{"compound": "KIBr2Cl2", "space_group": "I4cm", "method": "r²SCAN", "electronic permittivity by r2SCAN": 3.99}